Li2TiS3 (C2/m) / r²SCAN / E_form: -1.6 eV per atom
Mn₁₂O₇F₁₇ (P1) / r2SCAN+U / density of electronic states at ε_F: 0.14 per eV per atom